{"formula": "the gas-phase reaction HN(CH3)2 + Si(NH2)4 → NH3 + Si(NH2)3(N(CH3)2)", "case": "second reactant: a molecular model of an amino group; surface modeled: silicon nitride", "xc": "PW6B95-D3(BJ)//ωB97X-D3(BJ)", "remark": "not checked against measurements; part of the path wasn't followed, so the barrier may be higher", "H(TS) − H(separated reactants) at 298 K on the singlet (S = 0) surface [kJ mol⁻¹]": 103.3}
{"formula": "gas-phase reaction Al(OiPr)3 → Al(OH)(OiPr)2 + propene", "xc": "r2SCAN-D4//PBE0-D3(BJ)", "remark": "not checked against measurements", "ΔH‡ (298 K), one step [kJ mol⁻¹]": 237.8}